With r²SCAN, we obtain for BaTa2O11As2 [#155] a static relative permittivity of 20.5.